formula, space group, system, theory, remark, largest atomic spin magnetic moment [Bohr magnetons]
Fe1 La1 O6 Pb1 Sn1, "Pc, no. 7", -, MS0, not the ground state, 4.138
ludlockite PbFe₄As₁₀O₂₂, -, (001) plane strained biaxially by -1%, HSE06 hybrid DFT, not the ground state, 4.203
Rh-Co-Ni-Ga compound RhCo₃Ni₂Ga₆, "I4/mmm, no. 139", at the lattice parameters of RhCo₃Ni₂Al₆, DFT-LDA, doubtful, 0.001
SrBiFeNbO6, R3, -, mBEEF, -, 3.649